Computed values

Calculations on orthorhombic manganese tetraboride(010) surface in Pnnm, no. 58 (10.7 Å thick) with mBEEF (remark: doubtful) yield a net moment of 0.2 μB/atom.